First-principles data

compound	symmetry	method	volume by a learned potential, on a structure that it relaxed and DFT didn't [Å³ per atom]	formation energy by a learned potential, on a structure that it relaxed and DFT didn't [eV per atom]	energy above rivals by a learned potential, on a structure that it relaxed and DFT didn't [meV per atom]
Sn3Ir2	P-3m1	a learned potential, on a structure that the potential relaxed and DFT didn't	19.44	-0.170	147
Ga2Pd5O8	P2/m	a learned potential, on a structure that the potential relaxed and DFT didn't	11.52	-1.121	31